Computed values

In₂PBi (No. 122) by HSE06 -> formation energy per atom -0.16 eV/atom
ScNi4Pb (Cmmm) by HSE03 -> lowest zone-centre optic mode frequency (negative when imaginary) -43.23 cm^-1
LaPt₂Cu₂ (No. 123) by HSE06 -> volume 18.7 A^3/atom
V₂MnIr₂Ru (No. 107) by vdW-DF (remark: doubtful: it includes the strain energy of another functional's geometry) -> mixing energy relative to V₂MnRu₃ and V₂MnIr₃ in the P4/mmm structure 0.138 meV/atom